Calculated properties

Compound & System & Functional & Remark & Ionization rate constant K$_{iz}$ for Maxwellian electrons at T$_{e}$ = 2 eV [m³/s] & Ionization rate constant K$_{iz}$ for Maxwellian electrons at T$_{e}$ = 3 eV [m³/s] & Ionization rate constant K$_{iz}$ for Maxwellian electrons at T$_{e}$ = 5 eV [m³/s] & Ionization rate constant K$_{iz}$ for Maxwellian electrons at T$_{e}$ = 10 eV [m³/s] \\
\hline
gaseous BH2(NiPr2) & name: (diisopropylamino)borane & binary-encounter-Bethe (BEB) theory on G0W0 levels//ωB97X-D3(BJ) & not checked against measurements & 3.8e-16 & 3.6e-15 & 2.6e-14 & 1.5e-13 \\
gaseous Hf(NiPr2)(OMe)3 & name: (diisopropylamido)trimethoxohafnium & binary-encounter-Bethe (BEB) theory on G0W0 levels//ωB97X-D3(BJ) & not checked against measurements & 1.1e-15 & 8.4e-15 & 5.3e-14 & 2.7e-13 \\
gaseous Ga(OEt)2 & name: diethoxogallium & binary-encounter-Bethe (BEB) theory on G0W0 levels//ωB97X-D3(BJ) & not checked against measurements & 4.4e-16 & 3.5e-15 & 2.3e-14 & 1.2e-13 \\
gaseous SiMe3(hfac) & name: (hexafluoroacetylacetonato)trimethylsilane & binary-encounter-Bethe (BEB) theory on G0W0 levels//ωB97X-D3(BJ) & not checked against measurements & 3e-16 & 3.1e-15 & 2.5e-14 & 1.6e-13 \\
gaseous IrI(CO)2 & name: dicarbonyliodoiridium & binary-encounter-Bethe (BEB) theory on G0W0 levels//ωB97X-D3(BJ) & not checked against measurements & 7.1e-16 & 5e-15 & 2.9e-14 & 1.3e-13 \\
gaseous LaCl3(CO) & name: carbonyltrichlorolanthanum & binary-encounter-Bethe (BEB) theory on Hartree-Fock orbitals with an ωB97M-V threshold & not checked against measurements & 3.5e-16 & 3.3e-15 & 2.3e-14 & 1.2e-13 \\
gaseous Si(tBu)F2 & name: (tert-butyl)difluorosilicon & binary-encounter-Bethe (BEB) theory on G0W0 levels//ωB97X-D3(BJ) & not checked against measurements & 2.7e-16 & 2.4e-15 & 1.7e-14 & 9.9e-14 \\
gaseous GaClI & name: chloroiodogallium & binary-encounter-Bethe (BEB) theory on G0W0 levels//ωB97X-D3(BJ) & not checked against measurements & 5.4e-16 & 4e-15 & 2.3e-14 & 1e-13 \\
gaseous In(CH2tBu)Cl2 & name: dichloro(neopentyl)indium & binary-encounter-Bethe (BEB) theory on G0W0 levels//ωB97X-D3(BJ) & not checked against measurements & 4.7e-16 & 4.5e-15 & 3.2e-14 & 1.7e-13 \\